First-principles data

formula	system	functional	remark	vertical electron affinity EA_v [eV]	AEA [eV]	anion vertical electron detachment energy (VEDE) [eV]
gaseous VOBr3	name: tribromooxovanadium	CCSD(T)//ωB97X-D3(BJ)	not checked against measurements; a large triples correction	2.84	3.39	3.68